Calculated properties

PBE run on EuGeIr in Pnma, #62 finished: volume = 20.1 Å³ per atom
HSE06 run on Li6ZnON2 in R-3m finished: volume = 9.5 Å³ per atom